According to PBEsol, cubic LaAlO3 (Pm-3m) (+3% biaxial strain in the (111) plane) has a calculated E<sub>gap</sub> of 3.2 eV. In the lab, unstrained LaAlO3 (perovskite) shows a band gap of 5.6 eV (d-state bandgap).